First-principles data

Compound & System & Theory & Result \\
\hline
β-Si3N4(0001) surface with 6.0 NH2/nm² and 6.0 NH/nm² & reaction N-W(NtBu)2(NMe2)* + NH3 + NH3 → N-W(NtBu)2(NH2)* + HNMe2 + NH3 (co-reactant's ligand exchange; following N-H* + W(NtBu)2(NMe2)2 → N-W(NtBu)2(NMe2)* + HNMe2; the grafted W is bonded to one NH of the surface), simulation cell of area 1.50 nm² & r2SCAN+rVV10 & lower bound on the magnitude of the TS imaginary frequency 1159 cm^-1 \\
α-cristobalite SiO2(101) terminated by 4.9 non-geminal single silanol groups per nm² & reaction O-VCl3* + H2O + H2O → O-VCl2(OH)* + HCl + H2O (co-reactant's ligand exchange; following O-H* + VCl4 → O-VCl3* + HCl; the grafted V is bonded to one O and one OH of the surface), surface supercell of 1.63 nm² & r2SCAN+rVV10 & lower bound on ν_imag at the transition state 160 cm^-1 \\